Calculated properties

GGA-PBEsol gives rhombohedral NaAgF₂ (R3̄m) a softest optical mode frequency at q = 0 (negative if unstable) of 91.35 cm-1.

PET-OMat-S+D3(BJ) (machine-learned potential) gives Mg2Al2S2Se3 (P-3m1) a softest optical mode frequency at q = 0 (negative if unstable) of 38.99 cm-1.